DFT results

Ba₄SnTe₅ in I4/mmm by r2SCAN+rVV10 => calculated smallest valence-to-conduction band separation at the same k-point 1.18 eV, calculated Eg^SOC 1.04 eV